At the SevenNet-0 (machine-learned potential) level, ordered Si1.5Sn0.5C in #156 shows a cell volume per atom of 16 Å³ per atom.

At the SevenNet-0 (machine-learned potential) level, CdZnNF in P3m1 shows a cell volume per atom of 16 Å³ per atom.

At the LDA+SOC level, a sheet of GeSb2Se4 in #160 (1L) (remark: doubtful) shows a vacuum work function of 5.1 eV.

According to DFT (PBE), the V(Pd)⁰ defect in NaPd3O4 in #223 (32-atom cell, chemical potentials of the pure elements) has a defect formation energy of 2.6 eV.

According to PET-OMat-S (machine-learned potential), the Pb(In) defect in ScInAl2N4 in #82 (1-in-4 replacement) has a substitutional energy of 2.0 eV.

According to DFT (PBE), the (010) surface of SnGe4STe4 in Cm (4.2 Å film) has an ionization energy of 4.8 eV.

At the DFT (PBE) level, ordered Al0.375In0.625N in #8 shows an average distance between In and its 4 nearest neighbours of 2.175 angstrom and an average distance between Al and its 4 nearest neighbours of 1.932 angstrom.

According to SCAN, Cu2HfP2 in #164 has a density of states within about 0.4 eV of the Fermi energy of 0.127 states/eV per atom.

At the r2SCAN meta-GGA level, the V(Sn)⁰ defect in rutile SnO2 in #136 (24 atoms/cell) shows a total spin magnetic moment of the cell of 4 μ_B and a largest local magnetic moment (spin contribution) of 0.597 μ_B.

According to r2SCAN+D3(BJ), NbW2MoSe8 in Pmm2 has a density of states within about 0.4 eV of the Fermi energy of 0.260 states/eV per atom.

According to DFT (PBE), SnSi5Ge2C4 in Pm has a cell volume per atom of 15 Å³ per atom.

At the HSE06@PBE level, In3P2As in #156 shows a computed bandgap of 0.9 eV.

According to DFT (PBEsol), Co3Fe2Pt in Pmm2 has a density of states within about 0.4 eV of the Fermi energy of 1.139 states/eV per atom, an electron spin polarization in an energy window around E_F of -41.08 % and a largest local magnetic moment (spin contribution) of 2.628 μ_B.

According to DFT (PBEsol), Te substituting for As in GaAs in I-4m2 (under -3% of biaxial strain in the (001) plane, 1 in 16) has a unit-cell parameter a of 3.883 angstrom, a unit-cell edge length c of 5.975 angstrom, an average of the 4 shortest interatomic distances from the doping site of 2.661 angstrom and a volumetric strain based on volume per atom of 1.726 %.

According to PBE+D3(BJ), MgCdSeS in #8 has a hole effective mass (harmonic mean over directions) of 0.447 m_0.

At the DFT (PBE) level, the (001) surface of VF2 in P42/mnm (4.9 Å film) shows an average distance from each atom to its closest neighbor of 2.026 angstrom, a slab thickness d between the centres of the outermost atoms of 3.055 angstrom and a shortest interatomic distance of 2.016 angstrom.

At the MACE-MPA-0 (machine-learned potential) level, NiHg2CdPb2 in R-3m (remark: without LO-TO splitting) shows a highest-frequency Γ mode without LO–TO splitting of 159 cm-1.

According to DFT (PBEsol), the Ag2CeYSe4(100) surface in #12 (18.5 Å thick film) has a vacuum work function of 3.8 eV.

At the DFT (PBEsol) level, the V(Ga)⁰ defect (site 4 of 4) in Ga2AlAs3 in #1 (24 atoms/cell) shows a computed widest gap in the density of states around E_F of 0.560 eV and a computed E_LUMO − E_HOMO of 0.000 eV.

According to DFT (PBE), PdCoNi in P3m1 has a net magnetic moment μ of 0.9 μB/atom.

According to DFT (PBE), the Ge(B) defect in Sr2MgB2O6 in #12 (25% Ge doping) has a total spin magnetic moment of the cell of 0.999 μ_B and a largest local magnetic moment (spin contribution) of 0.281 μ_B.

At the DFT (PBEsol) level, ordered Ge1.5Sn1.5N4 in #174 shows a G_VRH of 51.80 GPa, a Hill Young's modulus E_H of 132.4 GPa, an elastic constant C11 of 157.7 GPa, an elastic constant C12 of 77.84 GPa, an elastic constant C13 of 38.02 GPa and an elastic constant C33 of 280.5 GPa.

At the PET-OMAD-S (machine-learned potential) level, the V(S)⁰ defect (site 2 of 4) in ordered Ta0.75Nb0.25S2 in #8 (24-atom cell, chemical potentials of the pure elements) (remark: doubtful: it includes the strain energy of another functional's geometry) shows a defect formation energy of 3.0 eV.

According to PBE+D3(BJ), a sheet of ZrSeTe in #156 (layer count 3) has a cleavage energy E_cl of 0.5 J/m².